Formula, Space group, experiment, Theory, Result
RbTlSb2Te4, R-3m, -, r2SCAN+rVV10, density 6.17 g/cc; energy relative to competing phases 1 meV per atom; E_coh per atom 2.77 eV atom⁻¹
Li2CaHfF8, "I-4, #82", -, r2SCAN meta-GGA, density 4.69 g/cc; energy relative to competing phases -14 meV per atom; E_coh per atom 5.41 eV atom⁻¹
AlAsF6, "R-3, #148", -, r2SCAN meta-GGA, density 3.65 g/cc; energy relative to competing phases 188 meV per atom; E_coh per atom 4.35 eV atom⁻¹
La5Sn3C, "P63/mcm, #193", -, r2SCAN+rVV10, density 6.51 g/cc; energy relative to competing phases 44 meV per atom; E_coh per atom 5.13 eV atom⁻¹; total DOS at the Fermi energy 0.76 per eV per atom
anti-Th3P4-type Y4Sb3, -, -, r2SCAN meta-GGA, density 6.10 g/cc; energy relative to competing phases 38 meV per atom; E_coh per atom 4.63 eV atom⁻¹; total DOS at the Fermi energy 0.58 per eV per atom
Rh3InGeSe2, "R-3m, #166", -, r2SCAN meta-GGA, density 8.71 g/cc; E_coh per atom 4.37 eV atom⁻¹
VO, "Pmmn, #59", "VO (Fm-3m): density 5.758 g/cm³, cohesive energy 1195 kJ/mol (heats of formation)", r2SCAN meta-GGA, density 5.72 g/cc; E_coh per atom 5.98 eV atom⁻¹
LiSc3O4, "Pm-3m, #221", -, r2SCAN meta-GGA, density 4.12 g/cc; energy relative to competing phases 17 meV per atom; E_coh per atom 6.34 eV atom⁻¹; total DOS at the Fermi energy 0.20 per eV per atom